PBE0-D3(BJ)//ωB97X-D3(BJ) run on gas-phase dissociative electron attachment e⁻ + VEt3(OH) → VEt3 + OH⁻ (remark: not checked against measurements) finished: thermodynamic energy threshold E_thr at 0 K = 2.66 eV